Computed values

compound	symmetry	case	method	result
Al2RhLi	Cmme	-	DFT-PBEsol	calculated density 5.03 g/cc; E_hull (compound itself excluded from the hull) 58 meV atom⁻¹; electronic density of states at the Fermi level N(EF) 0.09 per eV per atom
Al3Zn(111)	Pm-3m	-	DFT-r2SCAN	surface energy σ 0.83 J/m^2
SnPbBaTeSe2	Cm	-	r2SCAN+rVV10	magnetic moment per atom 0.00 μ_B/atom
ThPd6LaS8(211)	Pm-3	-	RPBE	E_ads of OH (RPBE) -0.91 eV; E_ads of H2O (RPBE) -0.68 eV; difference in adsorption energies ΔΔE_ads(OH − H2O) at the RPBE level -0.23 eV
In7MnAg8Te12Se3I	P1	-	r2SCAN+rVV10	E_hull (compound itself excluded from the hull) 28 meV atom⁻¹
WZr15O9N16	R3	-	DFT-r2SCAN	calculated band-gap energy 2.19 eV
Ni2WTa3N(331)	Fd-3m	ISPIN = 1	DFT-PBEsol	surface energy σ 3.30 J/m^2
Hf16Ta2CdGa4C12Bi4	P2/m	-	DFT-r2SCAN	formation energy -0.81 eV/atom
InPt(10-10)	P6/mmm	-	DFT-r2SCAN	surface energy σ 1.27 J/m^2
Fe7Si3O18H8	P1	-	r2SCAN+U+rVV10	calculated density 3.49 g/cc; E_hull (compound itself excluded from the hull) -3 meV atom⁻¹
Ga4WTiHf(112)	I-4m2	-	DFT-r2SCAN	surface energy σ 1.85 J/m^2
Mo4K5SbO16	P-1	-	DFT-r2SCAN	formation energy -2.17 eV/atom
FeMo20Si42	Immm	-	DFT-r2SCAN	bulk modulus K 215 GPa
Au2InAl3	R-3m	(0001) surface	DFT-r2SCAN	vacuum work function 4.05 eV
KCuMgTe2	P3m1	-	DFT-r2SCAN	atomic volume 30.1 A^3/atom
Zn8Al8BiAs7S8	Cm	-	r2SCANh	formation energy -0.76 eV/atom
Zr2YO5Cl	P2_1/c	-	DFT-r2SCAN	shear modulus μ 46 GPa; elastic modulus (E) 110 GPa
hafnium digermanide	P4/nmm	-	DFT-r2SCAN	formation energy -0.29 eV/atom
antiperovskite ZnFe3C	-	-	OFR2	atomic volume 10.4 A^3/atom
VSbO5	P2_1/c	-	r2SCAN+rVV10	atomic volume 10.8 A^3/atom
Hg2YTe4	R-3m	-	r2SCAN+rVV10	atomic volume 34.8 A^3/atom
Zn2LiF5	Cmcm	In substitutional on Zn	the study of a defect in HSE06 (with r2SCAN's lattice and size correction)	HSE06 donor transition level of the dopant below the conduction-band minimum 1.35 eV; acceptor transition level of the defect above the valence band maximum (HSE06) 5.22 eV; deepest defect level from the nearest band edge (HSE06) 1.35 eV
Hf2Pd4Pt9	Cmmm	-	DFT-r2SCAN	calculated density 17.94 g/cc; E_hull (compound itself excluded from the hull) 6 meV atom⁻¹; crystal binding energy relative to isolated atoms 5.98 eV/atom; electronic density of states at the Fermi level N(EF) 0.99 per eV per atom
FeNiAs2	Pmma	-	DFT-r2SCAN	calculated density 7.59 g/cc; E_hull (compound itself excluded from the hull) 34 meV atom⁻¹; crystal binding energy relative to isolated atoms 3.94 eV/atom; electronic density of states at the Fermi level N(EF) 0.54 per eV per atom